Calculations on Ti at the Si position in RuSi (space group Pm$\bar{3}$m, No. 221) with RPBE on r2SCAN geometries (remark: not checked against measurements) yield a solution energy (against bulk Ti and bulk Si) of -0.74 eV.
Calculations on an O atom (of a hydroxyl; neighbours Ga at 1.92 Å (which has 3 O), Ga at 1.96 Å (5 O); H at 0.978 Å; 0.98 Å from the defect) at interstitial H (charge -1; as a hydroxyl; nearest metals Ga at 2.5 Å, Ga at 2.5 Å, Ga at 2.8 Å, Ga at 2.9 Å and Ga at 3.1 Å) in a-Ga$_{2}$O$_{3}$ with HSE06 on r2SCAN geometries (remark: such values missed their lab check; a learned potential made the glass; metals trap two of the electrons) yield a quadrupole coupling C_Q of ¹⁷O of 7.07 MHz and a field-gradient asymmetry η of 0.32.
With PBEsol + harmonic transition-state theory on rescaled r2SCAN geometries and vibrations, we obtain for P diffusing interstitially in Ti$_{2}$N (space group P4$_{2}$/mnm, No. 136) (kick-out configuration with P in place of N at the energy minimum, transport along the fastest axis [001]) (remark: not checked against measurements; the lowest interstitial has a host atom off its site, which may take a high barrier to reach; in the undisturbed crystal it would dissolve less, bind to vacancies more strongly and perhaps move faster; one saddle of the network is mostly a move of host atoms, with an assumed prefactor; a lower path may have been missed; reaching this path from the most stable site may cost more) a log10 of the diffusivity in m²/s (100 °C) of -14.7, a log10 of the diffusivity in m²/s (400 °C) of -11.6, a log10 of the diffusivity in m²/s (800 °C) of -10.2, an activation energy of diffusion (Arrhenius slope at 400 °C) of 0.51 eV and a log10 of the diffusion prefactor D0 in m²/s (400 °C) of -7.8.
With rev-vdW-DF2 on r2SCAN+rVV10 geometries, we obtain for the reaction Al-O + NH3 → Al-NH2 + H-O of one molecule with one Al-O bond in Al$_{2}$SiO$_{5}$ (amorphous) (one bond chosen as representative, 1.8 Å long, coordination 4 O at the attacked Al and 3 Al at the leaving O, angles to the bond at that O 123° and 127°) (remark: barely checked against measurements; a learned potential made the glass; other bonds change too; probably about 0.2 eV too low, to judge by coupled cluster on molecules; the search is unsure in glasses with a metal; includes the molecule's move from another atom, where it may react more easily; the attacked bond doesn't fully break) an activation barrier (from the molecule's lowest state beside the bond) of 0.81 eV.
Calculations on one H2O molecule in Hf$_{2}$Si$_{2}$O$_{5}$N$_{2}$ (amorphous) (deepest energy well in a single cell, centered 2.21 Å from the closest atom of the undisturbed matrix, with a closest contact of 1.48 Å between H and O) with r2SCAN+rVV10 (remark: not checked against measurements; a learned potential made the glass; for the intact gas, which may also react with the glass) yield a solution energy (from the free gas, negative if bound) of -1.35 eV and a zero-point correction to the solution energy of 0.11 eV.
With rev-vdW-DF2, we obtain for atomic C adsorbed on Co/Si-terminated CoSi(100) precovered with 3.4 CO per nm² (1.17 nm² cell) (remark: the surface itself rearranges) a net Bader charge on the adsorbate of -1.88 e, a work function change on adsorption of -0.02 eV and a highest harmonic wavenumber of the adsorbate of 861 cm-1.
With rev-vdW-DF2, we obtain for cyclo-C(CO)CHCHCHCH adsorbed on Rh(100) a shortest bond from adsorbate C to surface Rh of 1.95 Å, a O-C bond length within the adsorbate of 1.20 Å and a longest C-C bond length within the adsorbate of 1.47 Å.
With ωB97X-D3(BJ), we obtain for the gas-phase reaction MoCl5 + SiH3NHSiH3 → Mo(N(SiH3)2)Cl4 + HCl (second reactant: a molecular model of an imide bridge; surface modeled: silicon nitride) a reaction entropy at 298 K and 1 bar of -45.1 J/(mol K).
With PBEsol on r2SCAN+rVV10 geometries, we obtain for a Pca2_1 ZrO$_{2}$ (001) slab in vacuum (6 cation layers) (polar axis [001], 1×2 slab with 2 OH⁻ added to the positively poled face and 2 H⁺ to the negatively poled face, 2 Zr replaced by In and 1 O removed per 53 Å² cell, In in the outermost cation layer of the positively poled face) (remark: the same calculation in r2SCAN+rVV10 missed its lab check; includes a lasting rearrangement of the host; includes a rearrangement of a face with the dopants in the middle) a segregation energy from the film's middle (negative if favorable) of -0.155 eV per In.
Calculations on polar orthorhombic (Pca21) Hf0.25Zr0.75O2 with Si on 6.25% of the cation sites (stress-free, one quasi-random Zr23Hf7Si2O64 cell) with hybrid DFT (HSE06) (remark: not checked against measurements; the polar phase is strongly distorted; a more distorted form of the stress-free polar phase is lower) yield a computed band gap (counting any defect levels) of 5.63 eV.
Calculations on a single In atom adsorbed on clean TaC(100) with r2SCAN+rVV10 yield a distance to the nearest C atom (at the easiest hop's saddle) of 2.67 Å, a height above the clean surface's outermost atom (at the easiest hop's saddle) of 2.29 Å, a Bader charge (at the easiest hop's saddle) of 0.17 e and a magnitude of its Hirshfeld spin moment (at the easiest hop's saddle) of 0.00 μB.
With DFT (r2SCAN), we obtain for the recoil ejection of N from the surface of GaN(0001) with an F to top-Ga ratio of 3:4 (N knocked outward at 0° to the surface normal, starting 2.34 Å below the highest atom, 4 N-Ga bonds to the substrate, 1.05 nm² supercell at 0 K) a mean length of its N-Ga bonds to the surface (before the kick) of 1.97 Å, a Bader charge of the kicked N (before the kick) of -1.55 e and a mean Bader charge of the Ga bonded to it (before the kick) of 1.70 e.
Calculations on a Zn atom (bonded to 4 O; 2.41 Å from the defect) at interstitial H (charge -1; as a hydroxyl; nearest metals Zn at 2.4 Å, In at 2.5 Å, Zn at 2.6 Å, In at 2.8 Å and In at 3.1 Å) in amorphous indium zinc oxide with an atomic In:Zn ratio of 2:1 with DFT (r2SCAN) (remark: such values missed their lab check; a learned potential made the glass; metals trap two of the electrons, and in HSE06 such forms are almost never as stable as charge +1; includes a lasting rearrangement of the glass) yield a quadrupole coupling C_Q of ⁶⁷Zn of 10.6 MHz and a field-gradient asymmetry η of 0.85.
Calculations on a surface Zr atom (bonded to 6 O, and to N of the adsorbate; 1.5 Å below the adsorbate-free surface's top heavy atom) beside the adsorbed product of the step O-Zr(C5H5)(NMe2)2* → O-ZrH(C5H5)(NMe2)* + MeN=CH2 (earlier: ZrCp(NMe2)3 binds at O-H and loses NMe2 as HNMe2) on hydroxylated m-ZrO$_{2}$($\bar{1}$11) at a bridging OH coverage of 4.5 nm⁻² (adsorbate coverage of 0.75 per nm²) with HSE06 ΔSCF on r2SCAN+rVV10 geometries (remark: its lab check passed, but had no case like this; the product may have lower forms; less sure for a transition metal in a compound) yield a core-level Zr 3d5/2 binding-energy shift (relative to the substrate's own line) of -0.07 eV.
With r2SCAN+rVV10, we obtain for initially bare Mo(100), after adsorbing 15.2 Br per nm² (0.79 nm² cell) (remark: a rebuilt layer, which a real surface needn't reach; r2SCAN+rVV10's magnetism here may be an artefact) a mean Bader charge (added Br bonded to 1 Mo) of -0.42 e and a mean Br-Mo bond length (added Br bonded to 1 Mo) of 2.415 Å.
With RPBE//rev-vdW-DF2, we obtain for the reaction COOH* → CO$_{2}$* + H* on Si-terminated ZrSi$_{2}$(021) (axes c < a < b) an activation barrier from the adsorbed reactant of 0.91 eV.
Calculations on Ta((CH$_{3}$)$_{3}$CNH$_{2}$)(NH)* → Ta(NH)* + (CH$_{3}$)$_{3}$CNH$_{2}$* on the N-terminated ε-TaN(10$\bar{1}$1) surface with harmonic transition-state theory on RPBE//rev-vdW-DF2 yield a log10 of the forward rate constant in s⁻¹ (200 °C) of 3.6, a log10 of the forward rate constant in s⁻¹ (300 °C) of 5.4, a log10 of the forward rate constant in s⁻¹ (400 °C) of 6.6 and a log10 of the backward rate constant in s⁻¹ (300 °C, per site at unit coverages) of 4.2.
Calculations on a bilayer of GaSe-type GaInTe2 (Te-Ga-In-Te from the bottom) in AbbA BaaB stacking (site letters run upward through the stack, cations lowercase and anions uppercase) with optB86b-vdW (remark: not checked against measurements) yield an electrostatic potential step (vacuum above minus below) of -186.5 mV, an interlayer shear mode of rigid layers of 11.7 cm-1 and an interlayer breathing mode of rigid layers of 21.6 cm-1.
With DFT (r2SCAN), we obtain for an O atom (bonded to 3 In and 1 Ga; 3.09 Å from the defect) at interstitial H (charge +1; as a hydroxyl; nearest metals Ga at 2.4 Å, In at 2.6 Å, In at 2.7 Å, In at 2.8 Å and In at 3.1 Å) in amorphous indium gallium oxide with an atomic In:Ga ratio of 3:1 (remark: not checked against measurements; a learned potential made the glass; without the cell's charged background, about 0.2 eV higher per unit of positive charge; with the core hole its sign may differ) an initial-state O 1s binding-energy shift (relative to its element's mean in the defect-free film) of -0.54 eV and an initial-state O 1s binding-energy shift (relative to the same atom without the defect) of 0.05 eV.
With DFT-LDA, we obtain for a bilayer of α-In2Se3-type In2S3 (fourfold side down) on α-In2Se3-type In2S3 (fourfold side up) in AcBbA BcCaB stacking (under a vertical pressure of 1 GPa, sites lettered from the bottom, anions in capitals) (remark: not checked against measurements; a layer's own planes slip at some shifts, so it may keep its form only by symmetry) a valence band maximum relative to the vacuum above of -7.173 eV and a conduction band minimum relative to the vacuum above of -6.247 eV.
Calculations on H elimination from adsorbed SiH$_{2}$I$_{2}$ to adsorbed SiHI$_{2}$ on Si-terminated PtSi(011) (lattice axes b < a < c) carrying 6.3 I/nm² (supercell area of 1.58 nm²) with optB88-vdW//rev-vdW-DF2 (remark: the same calculation in rev-vdW-DF2 missed its lab check on clean surfaces' barriers; it binds differently on the clean surface) yield an energy of the transition state less that on the clean surface, both relative to the gas of 1.73 eV.
Calculations on the reaction Al(NH3)2* + 3 F* → Al vacancy + AlF3(NH3)2(g) at a top Al atom (originally bonded to 5 F) on α-AlF$_{3}$ (11$\bar{2}$0) (1.39 nm² supercell) with rev-vdW-DF2//r2SCAN+rVV10 (remark: not checked against measurements; a state may be metastable) yield a desorption energy of the etch product of 4.31 eV.
With DFT (r2SCAN), we obtain for an O atom (bonded to 1 In and 2 Ga; 3.99 Å from the defect) at an O vacancy holding two H (charge +2; as one H on metal and a hydroxyl; the missing O was bonded to 1 In and 2 Ga; nearest metals Ga at 1.8 Å, Ga at 1.9 Å, In at 2.5 Å, Ga at 3.2 Å and Ga at 3.6 Å) in amorphous In-Ga oxide (In:Ga = 1:5) (remark: such values missed their lab check; a learned potential made the glass) a quadrupole coupling C_Q of ¹⁷O of 5.23 MHz and a field-gradient asymmetry η of 0.33.
With DD-r2SCAN, we obtain for an interstitial Ni atom in corundum (Al$_{2}$O$_{3}$) (total magnetic moment 1 μB for q = +1 and 0 μB for q = 0) (remark: one vibration describes it poorly; the carrier changes its orbital on the way; such barriers missed their lab check, and real ones can be far lower) a Marcus capture barrier (electron capture at charge +1) of 0.00 eV.
Calculations on the GeH(CH$_{2}$CH$_{3}$)$_{3}$ + Zn(C$_{2}$H$_{5}$)$_{2}$ → Ge(CH$_{2}$CH$_{3}$)$_{4}$ + ZnH(C$_{2}$H$_{5}$) ligand-exchange transition state in the gas phase (on the singlet surface) with ωB97X-D3(BJ) yield a Ge-H distance (breaking bond) of 1.94 Å, a Ge-H Mayer bond order (breaking bond) of 0.25, a Zn-C distance (breaking bond) of 2.13 Å, a Zn-C Mayer bond order (breaking bond) of 0.57, a Ge-C distance (forming bond) of 2.50 Å and a Ge-C Mayer bond order (forming bond) of 0.36.
With DFT (r2SCAN), we obtain for a Ga atom (bonded to 4 O; 3.29 Å from the defect) at an O vacancy with one H 2.2 Å away (charge -1; as H on metal; the missing O was bonded to 1 Ga and 3 Zn; the metals nearest to the vacant site are Ga at 1.5 Å, Zn at 1.7 Å, Zn at 1.8 Å, Zn at 2.0 Å and Ga at 3.3 Å) in amorphous gallium zinc oxide with an atomic Ga:Zn ratio of 1:1 (remark: not checked against measurements; a learned potential made the glass; metals trap two of the electrons; without the cell's charged background, about 0.2 eV higher per unit of positive charge; with the core hole its sign may differ) an initial-state Ga 1s binding-energy shift (relative to its element's mean in the defect-free film) of -0.11 eV and an initial-state Ga 1s binding-energy shift (relative to the same atom without the defect) of 0.20 eV.
Calculations on surface decomposition of AlH(CH$_{3}$)* to Al(CH$_{3}$)* + H* on the Al termination of Ni$_{2}$Al$_{3}$(10$\bar{1}$1) with r2SCAN+rVV10//rev-vdW-DF2 (remark: the same calculation in rev-vdW-DF2 missed its lab check) yield an activation barrier from the adsorbed reactant of 0.27 eV.
Calculations on an O atom (neighbours Ga at 1.85 Å (which has 4 O), Ga at 1.90 Å (4 O), Zn at 1.94 Å (4 O); 2.88 Å from the defect) at an O vacancy (charge +2; the missing O was bonded to 1 Ga and 3 Zn; nearest metals Zn at 2.1 Å, Ga at 2.3 Å, Zn at 2.5 Å, Zn at 2.7 Å and Zn at 2.9 Å) in amorphous Ga-Zn oxide (Ga:Zn = 1:2) with r2SCAN with a full core hole (remark: such values missed their lab check; a learned potential made the glass; includes a lasting rearrangement of the glass) yield a shift of the onset of the O K-edge absorption (relative to the same atom without the defect) of 0.14 eV and a shift of the centroid of the O K-edge absorption (relative to the same atom without the defect) of -0.14 eV.
With DFT (r2SCAN), we obtain for an H atom (of a hydroxyl; nearest O at 0.979 and 2.14 Å; its O has Ga at 1.90 Å (which has 4 O), In at 2.25 Å (6 O)) at interstitial H (charge -1; as a hydroxyl; nearest metals Ga at 2.5 Å, In at 2.6 Å, In at 2.6 Å, Ga at 2.6 Å and In at 3.1 Å) in amorphous multicomponent oxide with In, Ga and Zn cations in a mole ratio of 3:1:1 (remark: such values missed their lab check, which had only other elements; a learned potential made the glass; metals trap two of the electrons, and in HSE06 such forms are almost never as stable as charge +1) a quadrupole coupling C_Q of ²H of 0.253 MHz and a field-gradient asymmetry η of 0.07.
With hybrid DFT (HSE06), we obtain for W at the Hf position neighboring Si at the Hf position in monoclinic HfO$_{2}$ (most stable configuration of each charge state) (remark: not checked against measurements) a lowest principal value of the elastic dipole (positive if it expands the crystal) (charge +2, Fermi level at the valence band top) of -21.5 eV, a middle principal value of the elastic dipole (positive if it expands the crystal) (charge +2, Fermi level at the valence band top) of -7.7 eV and a highest principal value of the elastic dipole (positive if it expands the crystal) (charge +2, Fermi level at the valence band top) of -0.5 eV.
With harmonic transition-state theory on optB88-vdW//rev-vdW-DF2, we obtain for the splitting of surface-bound SiH$_{3}$Cl into adsorbed SiH$_{3}$ and one chlorine adatom on the silicon-terminated (10$\bar{1}$2) face of NbSi$_{2}$ precovered with 16.3 fluorine atoms per square nanometer (supercell area of 1.53 nm²) (remark: the same calculation in rev-vdW-DF2 missed its lab check on clean surfaces' barriers; the surface itself rearranges; an adsorbed state may be short-lived; it may split as it lands; the layer has a lower arrangement that the search missed; the barrier may be too high, as the path starts above the reactants' lowest state; the saddle has no imaginary mode on a rigid slab; the layer rearranges into a higher form than its reference, and a lower one may exist; may include a further rebuilding of the surface) a log10 of the forward rate constant in s⁻¹ (200 °C) of -27.9, a log10 of the forward rate constant in s⁻¹ (300 °C) of -21.3 and a log10 of the forward rate constant in s⁻¹ (400 °C) of -16.6.
Calculations on the band of the symmetric N-H stretch of hydrogen-bonded NH2 bonded to Al (2 modes per cell) at the reacting site after the step N-H* + N-Hf(NH2)3* → (N)2Hf(NH2)2* + NH3 (earlier: HfCl4 binds at N-H and loses Cl as HCl, then NH3 replaces the grafted group's Cl with NH2, releasing HCl (three times)) on (NH$_{2}$ + H)/AlN(10$\bar{1}$0) at full coverage (one NH$_{2}$ atop each surface Al, one H atop each surface N) (0.9 nm² surface cell) with r2SCAN+rVV10 (remark: not checked against measurements; the product may have lower forms) yield an infrared intensity (per cell, field normal to the surface) of 16 km/mol.